Computed values

Crystal  System  Method  Remark  Mean cation Bader charge q_Bader in cation plane 13 [e]  Mean cation Bader charge q_Bader in cation plane 14 [e]  Mean cation Bader charge q_Bader in cation plane 15 [e]  Mean cation Bader charge q_Bader in cation plane 16 [e]  Mean cation Bader charge q_Bader in cation plane 17 [e]
tetragonal PbTiO3(001) film (space group P4mm) between two short-circuited SrO-terminated SrRuO3(001) electrodes  17 cation planes thick, ending in TiO2, at -3% biaxial strain, cubic perovskite SrRuO3 strained to fit the film, abrupt single-domain model, planes counted from the interface that the polarization points away from  r2SCAN+rVV10  not checked against measurements  2.28  1.43  2.27  1.42  2.23